Q: What does CCSD(T) at the basis limit give for the insertion of BBr into H3Si-SiH2Cl?
A: The insertion barrier is 21.03 kJ/mol and the reaction energy is -231.39 kJ/mol.

Task: estimate the LDA (CP2K, on a learned potential's structure) result for a Σ13(320) grain boundary in Rh with N for its tight atom.
Answer: specific resistance 0.72 fΩ m²

Q: What does HSE06 + spin-orbit coupling give for an amorphous Hf0.50Si0.50 contact on Si (sample 4) with As at void site 3 of the film, next to 1 Hf and 5 Si atoms?
A: The segregation energy from the bulk is -1.11 eV and the shift of the electron barrier is -0.164 eV.

Task: estimate the r²SCAN (VASP) result for oxygen on a monolayer of Mo on W(110), after 13.7 L of O2 at 350 K.
Answer: adsorption energy of the last O atoms -4.20 eV and mean O adsorption energy -4.40 eV

Q: What does HSE06 (our DFT code, on a learned potential's structure, coarse mesh) give for Mo Σ9(221) GB + V_Mo (loose site)?
A: The segregation energy per defect is -0.469 eV and the boundary energy is 4.243 J/m².

Task: estimate the r²SCAN (VASP, four layers) result for atomic oxygen on the Fe(110) surface.
Answer: O adsorption energy at 1/4 ML -3.67 eV

Task: estimate the r²SCAN (CP2K, relaxed, arrangements: 3) result for the silicon atom hopping along the O-Si⁴⁺-O linkage in model A of the amorphous SiO2 network (around site 30, Si-O-Si bond angles of 127° and 132°).
Answer: energy change in the hop 1.25 eV

Task: estimate the r²SCAN (VASP, relaxed, mesh: 3, spin orbit: False) result for the Si hop via Si1+–Ge_Si–O at the (111) Si/SiO2 interface (model A, one Si1+ replaced by Ge, entry 16, d_Si–Si = 2.30 Å, θ_Si–O–Si = 135°).
Answer: migration barrier 2.34 eV

Task: estimate the BEEF-vdW (Quantum ESPRESSO, free layers: 2, k points: 18, layers: 4) result for oxygen on a monolayer of Mo on Ag on Au(111).
Answer: O adsorption energy at 1/4 ML -4.77 eV

Q: What does r²SCAN (our DFT code, on a learned potential's structure, mesh ang: 32) give for a Σ19(116) grain boundary in W with B in hole 2?
A: The segregation energy per defect is -3.88 eV and the boundary energy is 0.77 J/m².

Task: estimate the HSE06 (VASP, unrelaxed) result for P for Si in plane 2 (site 2, with 1 Ti and 4 Si as neighbours) at a contact of amorphous Ti0.50Si0.50 on Si, sample 26.
Answer: segregation energy from the bulk -0.31 eV and shift of the electron barrier -0.201 eV

Task: estimate the kinetic Monte Carlo on r²SCAN (our DFT code) result for O adsorbed on monolayer Pt on Ir(111) after exposure to 3 L of O2 at 350 K.
Answer: oxygen coverage 0.00 ML

Q: What does HSE06 (VASP, on relaxed structures) give for As migration along O-Si⁴⁺-O at the Si(111)/SiO2 interface (model B, around site 20, Si-O-Si angles 138° and 147°)?
A: The formation energy relative to the atom in crystalline Si is 3.05 eV.

Q: What does LDA (VASP, on a learned potential's structure, mesh ang: 32) give for the ruthenium (10-13) grain boundary containing interstitial carbon (site 1) and interstitial oxygen (site 2)?
A: The segregation energy per defect is -0.87 eV.

Q: What does HSE06 + spin-orbit coupling give for the antimony impurity occupying silicon site 2 in plane 2, surrounded by 4 Si, at an amorphous Ti0.33Si0.67 contact on silicon (sample 4)?
A: The segregation energy from the bulk is -0.7 eV and the shift of the electron barrier is -0.321 eV.

Q: What does HSE give for the silicon atom moving along the Al–Si³⁺–O linkage, with aluminum in place of Si⁰, at the interface between Si(110) and SiO2 (entry 54 of model E, Si–Si length of 2.30 Å and Si–O–Si angle of 146°)?
A: The formation energy relative to the atom in crystalline Si is 2.13 eV, the energy change in the hop is 2.28 eV and the migration barrier is 3.16 eV.